DFT results

Pb2Zn5SeTe6 in R3m by BEEF-vdW (remark: doubtful: it includes the strain energy of another functional's geometry) => formation energy from the elements -0.2 eV/atom
SrCd2P2 in P-3m1 by DFT-PBEsol => formation energy from the elements -0.6 eV/atom
In5Ga2As7 in R3m by DFT (r2SCAN) => a-axis length 4.234 Å, c lattice constant 72.68 Å, crystal density 5.466 g/cm³, average nearest-neighbor distance 2.560 Å
In3GaAs3Bi in P4/mmm by DFT-PBEsol => volume 24 Å³/atom
Ni4CuSe8 in F-43m by DFT-PBEsol => volume 19 Å³/atom
In2Al3As3Sb2 in Imm2, +1% biaxial strain in the (001) plane by DFT-PBEsol => me* 0.04 m₀
WCrCo6 in Pmm2 by PET-OMat-S (machine-learned potential) => bulk elastic modulus 216 GPa
Cd3PdGa3Sn2 in P-62m by mBEEF (remark: doubtful) => density of states within about 0.2 eV of the Fermi energy 0.359 states/eV per atom
Sr2FeZnO6 in Fm-3m by DFT (r2SCAN) => reflectivity R(λ = 589 nm) 45.95 %, imaginary refractive index (589 nm) 2.445, real refractive index (193 nm) 1.303, imaginary refractive index (193 nm) 0.290
C5H5FBrN in P21/m by PET-MAD-S 1.6+D3(BJ) (machine-learned potential) => formation energy from the elements -0.3 eV/atom
Pb3FeNb2O9 in P-3m1 by DFT-PBEsol => density of states within about 0.4 eV of the Fermi energy 0.196 states/eV per atom, degree of spin polarisation around EF -88.59 %, largest on-site spin moment 3.595 μB
Ca3PSb in Pmmn by DFT-PBEsol => median photon energy of the optical transitions 2.981 eV, directionally averaged hole effective mass (harmonic mean) 0.432 m₀, Voigt–Reuss–Hill shear modulus 27.66 GPa, aggregate Young's modulus Y (VRH) 68.73 GPa, ν_VRH 0.243
La4PtZn2Pd in Pmm2, on the lattice of La4PtNi2Pd by OFR2 => density of states within about 0.2 eV of the Fermi energy 0.984 states/eV per atom
MoSn3Se8 in P3m1 by hybrid DFT (HSE06) (remark: doubtful: it includes the strain energy of another functional's geometry) => formation energy from the elements -0.3 eV/atom
RhNiCu2Al4 in Imma by optPBE-vdW (remark: doubtful: it includes the strain energy of another functional's geometry) => total energy with respect to the Amm2-ordered phase 0.118 meV per atom
Ba2Mg2AgAu3Zn2 in C2 by MACE-MPA-0 (machine-learned potential) => bulk elastic modulus 43 GPa
C15 TaCo2 by DFT (r2SCAN) => density of states within about 0.2 eV of the Fermi energy 0.787 states/eV per atom, degree of spin polarisation around EF 23.60 %, largest on-site spin moment 1.460 μB
CS2 in P42/mnm, +2.25% biaxial strain in the (001) plane, other dimensions held by HSE06+D3 => average nearest-neighbor distance 1.542 Å, d_min(C–first shell) 1.542 Å, maximum first-shell bond length around carbon 1.542 Å
HfAu4 in I4/mmm by r2SCAN+D3(BJ)+SOC => formation energy from the elements -0.4 eV/atom
C3H6N8 in P-1, at 4 GPa by DFT (LDA) (remark: doubtful) => me* 4.55 m₀
α-cristobalite GeO2, +3.6% shear strain between [100] and [001] by DFT (r2SCAN) => directionally averaged hole effective mass (harmonic mean) 2.644 m₀, strain energy Es 2.726 meV per atom, τ 1.651 GPa
Pb3S2Te in C2/c by DFT (LDA) (remark: doubtful: it includes the strain energy of another functional's geometry) => formation energy from the elements -0.5 eV/atom
Cu2CdGeS2Te2 in Fmm2, +1.5% uniaxial strain along [001], other dimensions held by hybrid DFT (HSE06) => average nearest-neighbor distance 2.426 Å, d_min(Cd–first shell) 2.651 Å, maximum first-shell bond length around cadmium 2.793 Å
Co2NiPd in P4/nmm by EAM (force field) => Voigt–Reuss–Hill shear modulus 58.38 GPa, aggregate Young's modulus Y (VRH) 157.8 GPa, elastic stiffness c11 269.0 GPa, elastic stiffness c12 108.2 GPa, elastic stiffness c13 162.1 GPa, elastic stiffness c33 192.2 GPa
Zr4VCrN6 in C2/m by hybrid DFT (HSE06) => theoretical bandgap energy 0.0 eV
HfSnSe2Te2 in P3m1 by rev-vdW-DF2 => volume 28 Å³/atom
Fe2Ru9Cu in P4/mmm, on the lattice of Fe2Ni9Cu by DFT (r2SCAN) => theoretical bandgap energy 0.0 eV
SrGeS2 in P4/mmm by PET-OMat-S (machine-learned potential) => minimum optical phonon frequency ω_min at the Γ point (imaginary modes negative) -202.7 cm-1
C2H12F6N2Si in C2/c by HSE06+D3(BJ) (remark: without LO-TO splitting) => highest optical phonon frequency at Γ 3434 cm-1
Zr5Sb4 in P63/mcm by rVV10 => density of states within about 0.4 eV of the Fermi energy 0.607 states/eV per atom
Ca2NbN3 in C2/c, -1% biaxial strain in the (010) plane by rSCAN => theoretical minimum direct band gap 2.739 eV
In2Al2BP5 in Cm by hybrid DFT (HSE06) => a-axis length 12.62 Å, cell parameter along the b axis 3.814 Å, c lattice constant 9.508 Å, crystal density 3.694 g/cm³, average nearest-neighbor distance 2.251 Å, interaxial angle β in the conventional cell 118.0 deg